SiN2 (Pa-3), (110) surface, 7.9 Å film | r2SCAN meta-GGA | electron affinity 4.87 eV